Q: What does transition-state theory on ωB97M-V//r2SCAN+rVV10 give for the reaction OH* + Si(OH)(OtBu)3 → C12H27O4Si* + H2O (Si(OH)(OtBu)3 = tris(tert-butoxy)(hydroxy)silane) on methylated amorphous SiO2 (a model of SiOCH), with 2.8 Si-CH3 and 1.4 OH per nm² (1.45 nm² cell, gas at 10 Pa) (remark: r2SCAN+rVV10 missed its lab check on sticking probabilities; one patch of a glass that a learned potential made; the slab may have a lower form; with estimated vibrations)?
A: The log10(net TOF / s⁻¹) at 150 °C, without competing reactions is -8.5, the log10(net TOF / s⁻¹) at 250 °C, without competing reactions is -7.7, the log10(net TOF / s⁻¹) at 350 °C, without competing reactions is -7.1 and the log10(net TOF / s⁻¹) at 450 °C, without competing reactions is -6.7.

Task: estimate the transition-state theory on HSE06-D3(BJ)//r2SCAN+rVV10 result for the reaction O-[C4H12NSi]* + HfCl4 → O-HfCl3* + [C4H12NSi]Cl at a full inhibitor layer of bis(dimethylamino)dimethylsilane (bound by SiMe2(NMe2)2 + H* → SiC4H12N* + C2H7N; 1.7 per nm²) on amorphous HfO2 with 6.7 OH per nm² (1.19 nm² cell, gas at 10 Pa) (remark: not checked against measurements; an unconfirmed saddle; one patch of a glass that a learned potential made; with estimated vibrations).
Answer: log10(net TOF / s⁻¹) at 150 °C, without competing reactions -26.2, log10(net TOF / s⁻¹) at 250 °C, without competing reactions -18.7 and log10(net TOF / s⁻¹) at 350 °C, without competing reactions -13.6

Task: estimate the transition-state theory on HSE06-D3(BJ)//r2SCAN+rVV10 result for the reaction RuCpEt(CO)2 → RuC9H10O2* (in which the surface's Si-N bond parts; RuCpEt(CO)2 = dicarbonyl(cyclopentadienyl)(ethyl)ruthenium) at a full inhibitor layer of acetic acid (bound by AcOH + NH2* → C2H3O2* + NH3; 4.3 per nm²) on amorphous Si₃N₄ film surface with NH₂ and NH site densities of 4.3 and 4.3 nm⁻², respectively (1.16 nm² slab cell, gas phase at 10 Pa) (remark: not checked against measurements; its edge-sharing tetrahedra may be unusually reactive; one patch of a glass that a learned potential made; the product can fall back, so it assumes a further step that takes 1 s; the slab has a lower form; with estimated vibrations).
Answer: log10(net TOF / s⁻¹) at 150 °C, without competing reactions -15.1, log10(net TOF / s⁻¹) at 250 °C, without competing reactions -13.0 and log10(net TOF / s⁻¹) at 350 °C, without competing reactions -12.3

Q: What does transition-state theory on r2SCAN+rVV10 give for the reaction N-H* + MoO2Cl2 → N-MoOCl2(OH)* on NH-functionalized TiN(111) with all sites of the next N plane taken by NH (0.93 nm² slab cell, gas phase at 10 Pa) (remark: this method missed its lab check on sticking probabilities; crowded by its periodic images; the adsorbed molecule is an ion; the product can fall back, so it assumes a further step that takes 1 s)?
A: The log10(net TOF / s⁻¹) at 150 °C, without competing reactions is 2.2, the log10(net TOF / s⁻¹) at 250 °C, without competing reactions is -0.2, the log10(net TOF / s⁻¹) at 350 °C, without competing reactions is -2.4 and the log10(net TOF / s⁻¹) at 450 °C, without competing reactions is -3.9.

Task: estimate the transition-state theory on HSE06-D3(BJ)//r2SCAN+rVV10 result for the reaction Mo(CO)6 → Mo(CO)5* + CO at a full inhibitor layer of isopropanol (bound by iPrOH + OH* → C3H7O* + H2O; 3.6 per nm²) on amorphous Al₂O₃ with 7.2 OH/nm² (1.11 nm² slab cell, gas phase at 10 Pa) (remark: not checked against measurements; a surface atom is drawn up, over an unknown barrier; from a constrained structure, not a true saddle; one patch of a glass that a learned potential made; the final products' energy is unknown; the slab has a lower form; with estimated vibrations).
Answer: log10(net TOF / s⁻¹) at 150 °C, without competing reactions -51.8, log10(net TOF / s⁻¹) at 250 °C, without competing reactions -42.0 and log10(net TOF / s⁻¹) at 350 °C, without competing reactions -35.3

Q: What does transition-state theory on rev-vdW-DF2//r2SCAN+rVV10 give for the reaction [C6H5S]* + Ru(tmm)(CO)3 → [C6H5S]Ru(tmm)(CO)2* + CO (Ru(tmm)(CO)3 = tricarbonyl(trimethylenemethane)ruthenium) at a full inhibitor layer of benzenethiol (bound by PhSH → C6H5S* + ½ H2; 5.4 per nm²) on Cu(111) (clean surface) (1.48 nm² slab cell, gas phase at 10 Pa) (remark: not checked against measurements; from a constrained structure, not a true saddle; the final products' energy is unknown; with estimated vibrations)?
A: The log10(net TOF / s⁻¹) at 150 °C, without competing reactions is -112.0, the log10(net TOF / s⁻¹) at 250 °C, without competing reactions is -90.7 and the log10(net TOF / s⁻¹) at 350 °C, without competing reactions is -76.2.

Q: What does transition-state theory on HSE06-D3(BJ)//r2SCAN+rVV10 give for the reaction RuCpEt(CO)2 → Ru(C5H5)Et(CO)* + CO (RuCpEt(CO)2 = dicarbonyl(cyclopentadienyl)(ethyl)ruthenium) on Si(100)-(2×1), with one H on each dimer atom (1.18 nm² cell, gas at 10 Pa) (remark: r2SCAN+rVV10 missed its lab check on sticking probabilities; a lower path may exist; with estimated vibrations)?
A: The log10(net TOF / s⁻¹) at 150 °C, without competing reactions is -22.3, the log10(net TOF / s⁻¹) at 250 °C, without competing reactions is -18.1, the log10(net TOF / s⁻¹) at 350 °C, without competing reactions is -15.2 and the log10(net TOF / s⁻¹) at 450 °C, without competing reactions is -13.1.

Q: What does transition-state theory on r2SCAN+rVV10 give for the reaction Ru(chd)(CO)3 → C9H7O3Ru* + H* (by C-H scission; Ru(chd)(CO)3 = tricarbonyl(1,3-cyclohexadiene)ruthenium) on bare W(110) (1.13 nm² cell, gas at 10 Pa) (remark: this method missed its lab check on sticking probabilities; assumes that the H is carried off; with estimated vibrations)?
A: The log10(net TOF / s⁻¹) at 150 °C, without competing reactions is -6.9, the log10(net TOF / s⁻¹) at 250 °C, without competing reactions is -3.1, the log10(net TOF / s⁻¹) at 350 °C, without competing reactions is -0.5 and the log10(net TOF / s⁻¹) at 450 °C, without competing reactions is 1.4.

Task: estimate the transition-state theory on rev-vdW-DF2//r2SCAN+rVV10 result for the reaction Ru(dmbd)(CO)3 → Ru(dmbd)(CO)2* + CO (Ru(dmbd)(CO)3 = tricarbonyl(2,3-dimethylbutadiene)ruthenium) on amorphous Ta₂O₅ with 4.7 OH/nm² (1.27 nm² slab cell, gas phase at 10 Pa) (remark: this method missed its lab check on sticking probabilities; one patch of a glass that a learned potential made; other bonds change too; the slab has a lower form).
Answer: log10(net TOF / s⁻¹) at 150 °C, without competing reactions -11.3, log10(net TOF / s⁻¹) at 250 °C, without competing reactions -9.3, log10(net TOF / s⁻¹) at 350 °C, without competing reactions -7.9 and log10(net TOF / s⁻¹) at 450 °C, without competing reactions -6.9

Q: What does transition-state theory on rev-vdW-DF2//r2SCAN+rVV10 give for the reaction butanal → C4H7O* + H* (by C-H scission) on Ru(0001) (clean surface) (1.01 nm² slab cell, gas phase at 10 Pa) (remark: this method missed its lab check on sticking probabilities; assumes that the H is carried off)?
A: The log10(net TOF / s⁻¹) at 150 °C, without competing reactions is 4.5, the log10(net TOF / s⁻¹) at 250 °C, without competing reactions is 4.4, the log10(net TOF / s⁻¹) at 350 °C, without competing reactions is 4.4 and the log10(net TOF / s⁻¹) at 450 °C, without competing reactions is 4.4.

Q: What does transition-state theory on rev-vdW-DF2//r2SCAN+rVV10 give for the reaction BuSH → C4H9S* + H* (by C-H scission; BuSH = butanethiol) on clean C54-TiSi₂(001) (1.57 nm² slab cell, gas phase at 10 Pa) (remark: this method missed its lab check on sticking probabilities; assumes that the H is carried off; other bonds change too; the slab has a lower form; with estimated vibrations)?
A: The log10(net TOF / s⁻¹) at 150 °C, without competing reactions is 1.9, the log10(net TOF / s⁻¹) at 250 °C, without competing reactions is 2.8, the log10(net TOF / s⁻¹) at 350 °C, without competing reactions is 2.2 and the log10(net TOF / s⁻¹) at 450 °C, without competing reactions is 1.8.

Q: What does transition-state theory on r2SCAN+rVV10 give for the reaction O-H* + SiMe3(NMe2) → O-SiMe3* + HNMe2 (SiMe3(NMe2) = (dimethylamino)trimethylsilane) on amorphous WO₃, OH coverage 4.1 nm⁻² (native WOx model) (1.46 nm² slab cell, gas phase at 10 Pa) (remark: this method missed its lab check on sticking probabilities; a higher saddle may lie on the way; a lower path may exist; no saddle was found; one patch of a glass that a learned potential made; with estimated vibrations)?
A: The log10(net TOF / s⁻¹) at 150 °C, without competing reactions is 4.4, the log10(net TOF / s⁻¹) at 250 °C, without competing reactions is 4.3, the log10(net TOF / s⁻¹) at 350 °C, without competing reactions is 4.0 and the log10(net TOF / s⁻¹) at 450 °C, without competing reactions is 3.6.